Simulation summary

InScS2Te in Imm2, orthorhombic | GGA-PBE | frequency of the lowest Γ-point optical mode (negative values denote imaginary frequencies) 24.36 cm-1